Task: estimate the r²SCAN+rVV10 result for orthorhombic GeIrSe (Pca21, #29).
Answer: K0 157 GPa

Task: estimate the r2SCAN meta-GGA result for CoS (F-43m).
Answer: largest atomic magnetic moment 2.15 μ_B, saturation magnetisation μ_0M_s 0.00 T and energy by which FM order is favored over the best competing order -207 meV per magnetic atom

Q: What does HSE06 hybrid DFT give for YTa3S6 (P6322)?
A: The V/N is 19.8 Å³ per atom.

Q: What does r2SCAN meta-GGA give for rhombohedral BaSnIr2O6(0001) surface (R-3, #148) (remark: may be polar)?
A: The surface energy per unit area is 1.22 J/m^2.

Task: estimate the r²SCAN+U result for orthorhombic potassium ferrite (Pna21, #33).
Answer: shear modulus 22 GPa and Young modulus 58 GPa

Q: What does r2SCAN meta-GGA give for L12 MnNi3 (Pm-3m, #221)?
A: The K0 is 190 GPa.

Q: What does HSE06 hybrid DFT give for Cs2ZnSnTe4 (C2/c)?
A: The computed min. direct gap is 1.33 eV.

Task: estimate the r²SCAN+rVV10 result for tetragonal TiNb2Te(001) surface (P4/nmm, #129).
Answer: surface energy per unit area 0.25 J/m^2

Task: estimate the the Boltzmann equation for a metal (r²SCAN, scaled by Ziman's formula, with PBEsol's spin-orbit correction) result for rhombohedral Sc2HfB4O (R-3m, #166) (spin-orbit: if heavy).
Answer: phonon-limited resistivity at 77 K from the Ziman formula (r2SCAN, including any spin-orbit correction) 0.76 μΩ·cm

Task: estimate the r2SCAN meta-GGA result for tetragonal Ba2MoO5(112) surface (I4cm, #108).
Answer: surface energy per unit area 0.45 J/m^2

Q: What does r2SCAN meta-GGA give for tetragonal ReAlGe (I4mm, #107) (temperature: 300)?
A: The largest principal value of the r2SCAN BTE lattice thermal conductivity tensor at 300 K is 22.18 W m⁻¹ K⁻¹, the isotope-pure κph at T = 300 K, averaged over directions (BTE, r2SCAN) is 21.46 W m⁻¹ K⁻¹, the four-phonon scattering fraction for heat-carrying modes at 300 K from the Boltzmann transport equation with r2SCAN is 4.7 %, the κ-weighted median phonon MFP (r2SCAN, BTE, 300 K) is 59.1 nm, the a-axis lattice thermal conductivity at 300 K (r2SCAN, phonon BTE) is 22.18 W m⁻¹ K⁻¹ and the b-axis κl at T = 300 K obtained by solving the BTE with the r²SCAN functional is 22.18 W m⁻¹ K⁻¹.

Task: estimate the HSE06 hybrid DFT result for monoclinic ordered SnTe0.2S0.8 (Cc, #9).
Answer: computed min. direct gap 1.54 eV

Task: estimate the DFT (PBEsol) result for orthorhombic Zr3O4 (Amm2, #38).
Answer: ΔHf -3.02 eV atom⁻¹

Task: estimate the r2SCAN meta-GGA result for hexagonal Mg3BiN (P63/mmc, #194).
Answer: K0 70 GPa

Q: What does r²SCAN+U give for monoclinic TiTaO4 (Pc, #7)?
A: The K0 is 214 GPa.

Task: estimate the r²SCAN+rVV10, for the best-conducting or the mean polarisation result for InSn5Sb6 (P3m1) (remark: above a zero of ε1 at 0.59 eV that is too damped to count).
Answer: lowest plasmon energy for the most conductive or the average polarisation 14.39 eV

Q: What does r²SCAN, for the best-conducting or the mean polarisation give for rhombohedral Ti7Si4N13 (R-3m, #166)?
A: The lowest plasmon energy for the most conductive or the average polarisation is 1.87 eV.

Q: What does r²SCAN+rVV10 with the gap of HSE06, with independent particles give for monoclinic Ag3Ru4Te8SBr (P21, #4)?
A: The optical constant k of the film at 365 nm is 2.33 and the thin-film refractive index (n) at λ = 365 nm is 3.84.

Q: What does G0W0 from r²SCAN give for orthorhombic Pd5Si3 (Amm2, #38) (start: r²SCAN)?
A: The τe at 2 eV (G₀W₀) is 14.3 fs, the inelastic mean free path (IMFP) of 2 eV electrons from G₀W₀ is 7.5 nm, the G0W0 hole lifetime at 2 eV is 17.1 fs, the hot-hole inelastic mean free path λh at 2 eV from one-shot GW is 3.9 nm and the inelastic mean free path (IMFP) of 5 eV electrons from G₀W₀ is 1.8 nm.

Q: What does r2SCAN meta-GGA give for rhombohedral Hf2ZrB2C2 (R-3m, #166)?
A: The shear modulus is 203 GPa and the Young modulus is 476 GPa.

Q: What does r2SCAN meta-GGA give for tetragonal Fe8Co3Au (P4/mmm, #123)?
A: The ΔHf is -0.08 eV atom⁻¹.

Task: estimate the r2SCAN meta-GGA result for rhombohedral Mg4SnW2O12 (R-3, #148).
Answer: ΔHf -2.56 eV atom⁻¹

Task: estimate the Boltzmann equation in PET-MAD, on a structure that the potential relaxed and DFT didn't result for orthorhombic AlNbO3 (Pmn21, #31) (temperature: 300).
Answer: isotropic average of the lattice thermal conductivity κl at 300 K from MLP-based BTE calculations 40.90 W m⁻¹ K⁻¹, lattice thermal conductivity along the most conductive direction at 300 K from the Boltzmann transport equation with a machine-learned potential 66.13 W m⁻¹ K⁻¹, smallest eigenvalue of κ_lat (ML potential, phonon BTE, T = 300 K) 7.59 W m⁻¹ K⁻¹, κL,max/κL,min at 300 K (MLIP, BTE) 8.72, orientation-averaged phonon thermal conductivity at 300 K excluding phonon-isotope scattering (BTE with MLIP force constants) 40.95 W m⁻¹ K⁻¹ and phonon ⟨Γ/ω⟩ at 300 K (MLIP, BTE) 0.68 %

Task: estimate the r²SCAN, from the optical spectrum result for Zr4C3Cl2 (P-3m1).
Answer: plasma frequency of the Drude term 2.98 eV

Task: estimate the r2SCAN meta-GGA result for orthorhombic Cs4Al2O5 (Pnma, #62).
Answer: ρ_calc 4.76 g/cm^3, energy above the convex hull of competing phases 26 meV/atom and cohesive energy (E_coh) 4.51 eV atom⁻¹

Q: What does r²SCAN+rVV10 give for Ba5SrTe2O12 (I41/a)?
A: The ρ_calc is 6.33 g/cm^3, the energy above the convex hull of competing phases is 39 meV/atom and the cohesive energy (E_coh) is 5.18 eV atom⁻¹.

Q: What does r2SCAN meta-GGA give for PmPd2In (Fm-3m)?
A: The V/N is 20.1 Å³ per atom.

Task: estimate the r²SCAN+rVV10 result for hexagonal Ba3ZnAl2Si3 (P-62m, #189).
Answer: magnetic moment per atom 0.06 μ_B/atom

Q: What does r²SCAN+rVV10 give for Ba2Sr2Bi3SnO12 (R3)?
A: The ρ_calc is 7.47 g/cm^3, the cohesive energy (E_coh) is 4.83 eV atom⁻¹ and the electronic DOS g(EF) is 0.123 per eV per atom.

Task: estimate the r²SCANh, of the electrons alone, at long wavelengths result for HgTi2O5 (P-1).
Answer: birefringence 0.260 and optical index n 1.851

Q: What does the Boltzmann equation for a metal (r²SCAN, scaled by Ziman's formula, with PBEsol's spin-orbit correction) give for ScHf2B2N2 (P63/mmc) (spin-orbit: if heavy)?
A: The phonon-limited resistivity at 77 K from the Ziman formula (r2SCAN, including any spin-orbit correction) is 2.56 μΩ·cm.

Q: What does r²SCAN, from the Fermi surface give for monoclinic LiNdTe5Se (P21/m, #11)?
A: The average plasma frequency is 4.35 eV.